According to PET-MAD-S 1.6+D3(BJ) (machine-learned potential), a two-dimensional structure of CdTiCl6 (C2) (number of layers: 2) has a cleavage energy Ecl of 0.21 J m⁻².
At the DFT (PBEsol) level, Cd3S2Se (P-3m1) shows an electronic density of states near the Fermi level (within about 0.2 eV) of 0.168 states/eV per atom.
In the lab, NaTl (Fd-3m) shows a formation enthalpy of -33.08 kJ/mol (298 K). According to DFT (PBE), Zintl phase sodium thallide (remark: doubtful: it includes the strain energy of another functional's geometry) has an enthalpy of formation of -0.11 eV atom⁻¹.
According to r2SCAN+D3(BJ), WSeTe (P6_3mc) has a cell volume per atom of 22.8 Å3/atom.
At the DFT (LDA) level, CuAsN2 (I-42d) shows a cell volume per atom of 10.8 Å3/atom.
At the DFT (PBE) level, the (010) surface of CoNiGe2 (Pmc21) (5.9 Å film) shows a vacuum work function of 4.35 eV.
At the DFT (PBE) level, a neutral O vacancy (3-fold site) in BaPbZr2O6 (Amm2) (30-atom cell, from the pure elements) shows a formation enthalpy of 4.96 eV.
At the DFT (LDA) level, a (010)-oriented TiTaWMo surface (Cmm2) (slab thickness = 9.1 Å) shows a ⟨dNN⟩ of 2.665 angstrom, a geometric slab thickness excluding atomic radii of 6.806 angstrom and a closest atom–atom distance of 2.635 angstrom.
According to PET-OMat-S (machine-learned potential), Bi_{S} in lithium sulfide (Li2S) (Immm) (+3.6% (110) epitaxial strain, dopant fraction 1/8) has an energy of substitution of 4.41 eV.
According to DFT (PBEsol), a (110)-oriented NiMg surface (Pm-3m) (slab thickness = 6.4 Å) has a surface formation energy of 1.42 J m⁻².
At the DFT (PBEsol) level, Cu_{Fe} in BaFe2Al9 (P6/mmm) (25% Cu-doped) shows a unit-cell edge length a of 7.946 angstrom, a lattice constant c of 3.951 angstrom, a mean distance between the dopant and its 9 nearest neighbours of 2.521 angstrom and a ΔV/V (per-atom volumes) of 0.689 %.
At the DFT (PBE) level, As_{Te} (site 4 of 6) in a sheet of Bi3SbTe6 (1-in-12 replacement) (remark: doubtful: the moment doesn't fit the electron count, so bands are partly filled on this k-mesh) shows a M_tot per cell of 0.778 μB and a highest spin moment of any atom of 0.083 μB.
At the DFT (LDA) level, K2PdC2 (P-3m1) shows a cell volume per atom of 22.3 Å3/atom.
According to revTPSS, YSc3AlN5 (Cm) (remark: doubtful: it includes the strain energy of another functional's geometry) has a ΔH_mix relative to YSc4N5 (I4/m) and YAl4N5 (I4/m) of 63.33 meV/atom.
At the HSE06@PBE level, a (100)-oriented NaLiC2 surface (Imm2) (slab thickness = 4.1 Å) shows a CBM depth below vacuum of 0.78 eV.
According to DFT (PBE), a (100)-oriented YScAlN3 surface (C2/m) (slab thickness = 14.4 Å) has a ⟨dNN⟩ of 2.069 angstrom, a geometric slab thickness excluding atomic radii of 13.91 angstrom and a closest atom–atom distance of 1.895 angstrom.